First-principles data

Formula & Symmetry & Case & Functional & Remark & Result \\
\hline
rearranged form of amorphous Si3N4 with NH2 and NH, then modified (added HF: 0.9 per nm²) & - & recoil ejection of SiF from the surface, kick along the outward normal to the group SiF as a whole, which has 3 Si-N bonds to the surface and whose Si lies 2.60 Å below the highest atom, 1.16 nm² cell at 0 K & r²SCAN & a learned potential made the glass & mean length of its Si-N bonds to the surface (before the kick) 1.73 Å; Si-F bond length within the group (before the kick) 1.61 Å; total Bader charge of the group (before the kick) 2.25 e; Bader charge of the kicked Si (before the kick) 3.11 e; mean Bader charge of the N bonded to it (before the kick) -2.07 e \\
monoclinic zirconium dioxide & P21/c & C(O)-Ga(Zr), charge +2, spin 1/2, on the O site with 3 Zr at a mean 2.09 Å, about C1 symmetry, nucleus: Zr with 6 O at 2.02 to 2.28 Å and 1 C at 2.68 Å, 2.68 Å from the atom with the most spin & PBEsol on HSE06 geometries & - & quadrupole coupling eQVzz/h of ⁹¹Zr -58.0 MHz; net spin on the atom (in its Voronoi cell) 0.159 electrons \\
diamond-cubic Ge & Fd-3m & C on Ge's site next to N on Ge's site, at the measured lattice, charge 0, C3v symmetry, local vibrational mode: the 2nd highest of 3, 2-fold degenerate & r²SCAN & the cell may be too small & isotope shift of the harmonic wavenumber (¹⁵N in place of ¹⁴N at the defect's N) -17.4 cm-1 \\
bulk CuCl crystal & F-43m & etch reaction CuCl(s) + NH3(g) → CuCl(NH3)(g) & HSE06-D3(BJ)//r2SCAN+rVV10 & only r2SCAN+rVV10 has a lab check's verdict & overall reaction energy per atom removed 0.71 eV \\
bixbyite In2O3 & Ia-3 & Br on O's site, net spin 1 μB at charge +2 and 0 μB at charge +1 & r²SCAN & one charge would lose its carrier to a band; the host also self-traps holes; from an extrapolated curve; such barriers missed their lab check, and real ones can be far lower & classical capture barrier from the configuration-coordinate curves (hole capture at charge +1) 0.33 eV; Marcus capture barrier (hole capture at charge +1) 0.34 eV \\
corundum (aluminum oxide) & - & C(O)-La(Al), charge -1, spin 1/2, about C1 symmetry, nucleus: La with 7 O at 2.15 to 3.03 Å and 1 C at 2.32 Å, part of the defect, 2.32 Å from the atom with the most spin & HSE & the isotropic part lacks core polarization & isotropic ¹³⁹La hyperfine coupling a 552 MHz; axial ¹³⁹La hyperfine coupling b (A∥ = a + 2b) 59.8 MHz \\
dissociation of adsorbed O2 into 2 adsorbed O atoms on Rh(211) at a Cl precoverage of 5.6 nm⁻² & - & 1.07 nm² of surface per periodic cell & RPBE//rev-vdW-DF2 & not checked against measurements; an adsorbed state may be short-lived & reaction energy (each species adsorbed separately) -1.45 eV \\
SiH2I2 adsorbed on Si0.5Ge0.5(100)-(2×1), with one Cl on each dimer atom & - & coverage 0.82 per nm², intact & r2SCAN+rVV10 & one random arrangement of the alloy; at best metastable, as a reacted form is lower in r2SCAN+rVV10 & net Bader charge on the adsorbate 0.03 e; vacuum level shift on adsorption 0.05 eV \\
TiBr4 adsorbed on Al-terminated γ-TiAl(110) precovered with 3.7 CH3CH(CH2)CH3 per nm² & - & 1.37 nm² of surface per periodic cell & rev-vdW-DF2 & this method missed its lab check on clean surfaces; the surface itself rearranges; the program warned about an electronic state; an adsorbed state may be short-lived; may include a further rebuilding of the surface; it binds differently on the clean surface & change in adsorption energy from the clean surface (positive if weaker) 1.96 eV \\
a-InGaZnO (In:Ga:Zn = 10:1:1) & - & O atom (neighbours In at 1.97 Å (which has 5 O), In at 2.10 Å (6 O), In at 2.20 Å (5 O)), quenched, defect-free, sample ID 5, 1 eV broadening applied, energy calibrant: measured ZnO peak & LAK with a full core hole on r2SCAN geometries & not checked against measurements; a learned potential made the glass & peak cross-section of the O K-edge absorption (1st of 4 peaks) 0.70 Mb; peak cross-section of the O K-edge absorption (2nd of 4 peaks) 0.63 Mb; peak cross-section of the O K-edge absorption (3rd of 4 peaks) 0.70 Mb; peak cross-section of the O K-edge absorption (4th of 4 peaks) 0.56 Mb \\
α-AlF3(01-12) at its fivefold-coordinated site & - & reaction Al(CH3COO)2* + F* + CH3COOH(g) → Al(CH3COO)3* + HF(g) at a top Al atom (originally bonded to 5 F), simulation cell with a 1.92 nm² cross-section parallel to the surface & RPBE//r2SCAN+rVV10 & not checked against measurements; a state may be metastable & reaction energy of the ligand's uptake 1.59 eV \\
amorphous In-Ga mixed oxide with a molar In-to-Ga ratio of 3:1 & - & In atom (bonded to 6 O; 3.27 Å from the defect) at an O vacancy holding two H (charge +2; as one H on metal and a hydroxyl; the missing O was bonded to 2 In and 2 Ga; nearest metals Ga at 1.8 Å, In at 2.4 Å, Ga at 2.4 Å, In at 2.4 Å and Ga at 3.4 Å) & r²SCAN & such values missed their lab check, which had only other elements; a learned potential made the glass & quadrupole coupling C_Q of ¹¹⁵In 261 MHz; field-gradient asymmetry η 0.40 \\